Crystal & Space group & System & Method & Result \\
\hline
Al4As7Ga2LiSn & R3m & - & r²SCAN & computed band gap 1.33 eV \\
B2 InPd & - & wavelength: 633, thickness: 10 & PBEsol, from the optical spectrum & plasma energy of the free electrons 7.79 eV \\
CoFe2 & I4/mmm & - & r2SCAN, with independent particles & film's extinction coefficient k at 193 nm 1.54; film's refractive index n at 193 nm 0.92 \\
PtGeO4 & P2/m & - & r2SCAN, Reuss's bound at 300 K & Reuss bulk modulus at 300 K by r2SCAN 238.2 GPa \\
Nb6V3O11 & C2/m & - & r2SCAN+U & volume 11.7 Å³/atom \\
ScZr2 & P6_3/mmc & - & r²SCAN & density 5.31 g/cm³; energy above competing phases 67 meV/atom; cohesive energy 5.08 eV/atom; states at Fermi level 1.37 per eV per atom \\
AlCo2Rh3S8 & P4_332 & - & r2SCAN+rVV10 & density 4.99 g/cm³; energy above competing phases -15 meV/atom; cohesive energy 4.73 eV/atom \\
Cu8O8Pb3Zn & P2/c & - & r2SCAN+U & bulk modulus 66 GPa \\